formula; space group; system; theory; heat of formation [eV per atom]
CaCo3As8O16; P-4b2, No. 117; -; r²SCAN+U; -1.45
RbSc4FeIrTe2; P4/mmm, No. 123; -; DFT-r2SCAN; -0.93
Ti(OH)4; Fdd2, No. 43; -; r²SCAN+U+rVV10; -1.74
Ba3SrTe2Se2; R-3m, No. 166; -; r²SCAN+rVV10; -2.22
Hf29Sn18; R32; no spin; DFT-r2SCAN; -0.41
CsZr6C4Bi3; R-3m, No. 166; -; DFT-r2SCAN; -0.85
KSbO3-type Bi3Ir3O11; -; -; DFT-r2SCAN; -1.10
TlSbS2; R-3, No. 148; -; DFT-r2SCAN; -0.40
Tl3Hf2Zr4N4 (thallium hafnium zirconium nitride); P-6m2, No. 187; -; DFT-r2SCAN; -1.22
Sc3C2; C2/m; -; DFT-r2SCAN; -0.58
SrNiP2O7; P21/c; -; r²SCAN+U; -2.62
Al3CrO6 (aluminum chromium oxide); R3, No. 146; -; r²SCAN+U; -3.13